DFT results

compound, method, remark, thermochemical threshold energy at 0 K [eV]
gas-phase ion-pair formation e⁻ + Y(vinyl)3 → Y(vinyl)2⁺ + C2H3⁻ + e⁻, PBE0-D3(BJ)//ωB97X-D3(BJ), not checked against measurements, 8.13